Simulation summary

r²SCAN+rVV10 gives a vacuum-separated ZrO2 (111) slab containing 5 cation layers and constructed from the monoclinic structure (space group P21/c) (49 Å² surface cell, 1 H2O added to each of the top and bottom faces) (remark: not checked against measurements) a mean cation–anion bond length in cation layer 1 (numbered from the surface, average of the two faces) of 2.127 Å, a mean cation–anion bond length in cation layer 2 (numbered from the surface, average of the two faces) of 2.137 Å and a mean cation–anion bond length in cation layer 3 (numbered from the surface, average of the two faces) of 2.141 Å.

r²SCAN+rVV10 predicts that a free-standing HfO2 slab (parent phase: non-polar orthorhombic Pbcn, orientation: (001), cation layers: 6) (indices for (a, b, c) = (4.9, 5.7, 5.2) Å, 1 H2O(ads) per 28 Å² on each side) (remark: not checked against measurements) has a mean cation–anion bond length in cation layer 1 (numbered from the surface, average of the two faces) of 2.055 Å, a mean cation–anion bond length in cation layer 2 (numbered from the surface, average of the two faces) of 2.078 Å and a mean cation–anion bond length in cation layer 3 (numbered from the surface, average of the two faces) of 2.082 Å.

r²SCAN+rVV10 predicts that a t-Hf0.5Zr0.5O2 (001) slab in vacuum (P42/nmc, 2 cation layers) (indices in the a, b, c = 3.6, 3.6, 5.2 Å setting, Hf/Zr alternating plane by plane, after adsorption of 2 H2O per side per 26 Å² cell) (remark: not checked against measurements; the film left that phase as it relaxed, and what it became depends on the search) has a mean cation–anion bond length in cation layer 1 (numbered from the surface, average of the two faces) of 2.173 Å.